DFT results

With LDA on r2SCAN+rVV10 geometries, we obtain for an M-phase (P21/c) Hf0.5Zr0.5O2 (111) film with 5 layers of metal ions and vacuum on both sides (clean slab, biaxial strain ε = +1.5%, Hf planes alternating with Zr planes) (remark: not checked against measurements) a specific surface energy (mean of both faces, relative to the equally strained crystal) of 1.63 J/m², an energy relative to the unstrained bulk monoclinic (P21/c) phase of 543.2 meV per cation, an excess energy of the equally strained parent bulk over the zero-strain bulk monoclinic polymorph (P21/c) of 30.6 meV per cation and a size of the vacuum-level shift from one face to the other of 0.00 eV.

Calculations on a Ge dangling bond (backed by three Ge) with P in place of the Ge near the interface of Al2O3 on Ge(001) (0.5 Å into the Ge from interface 2, the lower (001) face of Ge against Al2O3) with HISS (remark: one site in one model; not checked against measurements) yield a passivation reaction energy (negative if exothermic) exchanging atoms with black P and Ge (Fermi level at mid-gap of Ge) of -0.79 eV.